Computed values

HISS gives S_O near the amorphous HfO2/MoS2 monolayer heterointerface (z = 1.4 Å into a-HfO2 (z = 0 at interface 2), bonding neighbors: 3 Hf) (remark: one site in one model; one charge is only metastable; includes a wider rearrangement of the stack; the same calculation in HSE06 missed its lab check) a Fermi level at the +2/+1 charge-state crossover, relative to the monolayer MoS2 VBM of 2.94 eV.